According to MEAM (force field), body-centered cubic nickel (at 4.5 GPa) has an enthalpy referenced to the hcp (A3) phase of 139.3 meV/atom.